DFT results

r2SCAN predicts that PaO(PO4) [C2/c] has an energy offset between the first and second valence bands of 0.24 eV.